First-principles data

crystal, case, theory, remark, result
the reaction Ti(N(CH3)2)3Cp(g) + Al(C2H5)3(g) → TiAl(s) + 7 C2H4(g) + 3 HCN(g) + 7/2 H2(g), -, ωB97M-V with measured sublimation enthalpies and rev-vdW-DF2's formation energy of the solid, this method missed its lab check, reaction enthalpy at 298 K 9.26 eV
zinc-blende Si₀.₅Ge₀.₅, "oxygen interstitial defect, ordered alloy, charge state 0, Cs symmetry", RPBE at r2SCAN's lattice, -, "bond length O-Si (at the defect, 64-site cell, one k-point) 1.627 Å"
gaseous pentakis(dimethylamido)tantalum (Ta(NMe2)5), "N atom (bonded to 2 C and Ta; N-C 1.45 Å, N-Ta 1.98 Å), free molecule", RPBE ΔSCF on r2SCAN+rVV10 geometries, "its lab check passed, but lacked some of these elements", "core-level N 1s binding energy (from the vacuum level, calibrated to one measured line) 403.24 eV; core-level N 1s binding-energy shift (relative to N bonded to 3 H in gaseous NH3) -2.28 eV"
formation of [WO₂F₂(OH)₂]²⁻ from [WO₃F(OH)]²⁻ and HF in aqueous solution, -, r2SCAN-D4/SMD//B3LYP-D4 with no outer waters, "not checked against measurements, and ωB97M-V/SMD's mean absolute error on binding constants is 8.1 log units", log10 of the equilibrium constant at 25 °C 8.9
ZrO₂ (Pca2₁) doped with Sn at 6.25% of the cation sublattice, "σ = 0, one Zr₃₀Sn₂O₆₄ SQS supercell, coherent polarization reversal with polar/spacer layer exchange", r2SCAN+rVV10, -, mean travel of the anions relative to the cations 0.558 Å; effective charge of an anion over its travel -1.96 e
(OH + H)/Si(100)-(2×1) at one pair per dimer with all OH along the same edge of the row, "reaction O-H* + SiH(NMe2)3 → O-SiH(NMe2)2* + HNMe2 (first ligand exchange), simulation cell of area 1.18 nm²", HSE06-D3(BJ)//r2SCAN+rVV10, not checked against measurements, "adsorption energy before reaction (negative if bound) -0.82 eV; reaction energy (from the separated reactants to the separated products) -1.25 eV; reaction energy (from the separated reactants to the separated products, at the best site found) -1.29 eV; reaction energy (from the separated reactants to the adsorbed products, before desorption) -1.68 eV; desorption energy of the gaseous product 0.44 eV"
gas-phase reaction BHBr2 → BBr + HBr, -, transition-state theory on PBE0-D3(BJ)//ωB97M-V with Lindemann falloff, the same calculation in ωB97M-V missed its lab check on main-group rates; the saddle lies below the separated products, "log10 of the rate constant in s⁻¹ (300 °C, in 100 Pa of N2) -20.4"
"hydroxylated monoclinic HfO2(-111), with 2.3 terminal OH and 2.3 bridging OH per nm²", "band of the C-C stretch of CH bonded to two C (mixed with the bend of CH bonded to two C; the highest in wavenumber of 3 such; 2 modes per cell) at the reacting site after the step OH* + aniline → NHPh* + H2O, 1.3 nm² cell", r2SCAN+rVV10, not checked against measurements; the product may have lower forms, "infrared intensity (per cell, field normal to the surface) 23 km/mol"